- monoclinic zirconium(IV) oxide, (010) slab, 10.4 Å thin film: DFT-LDA electron affinity (EA) 1.8 eV; vs experiment: ZrO2 (phase not stated): electron affinity = 2.4 eV
- B2 iron rhodium (Pm-3m), (110) slab, 8.5 Å thin film: DFT (PBEsol) work function Φ 4.9 eV
- 3R-tantalum disulphide, 2D sheet, 3-layer stack: WC density of states within about 0.2 eV of the Fermi energy 0.732 states/eV per atom
- AlGaO₃ (Cm): DFT (PBE) lattice constant a 12.23 Å, unit cell dimension b 3.012 Å, c lattice constant 5.774 Å, D_calc 4.654 g/cm³, mean nearest-neighbour distance 1.843 Å, angle β between the conventional lattice vectors a and c 103.7 °